MgAlGaSe4 (space group P2), m/n superlattice, m = 2, n = 2 by HSE06 hybrid DFT => ΔHf -1.02 eV atom⁻¹
rhombohedral perovskite BiAlO3 by DFT-LDA (remark: doubtful: it includes the strain energy of another functional's geometry) => ΔHf -2.59 eV atom⁻¹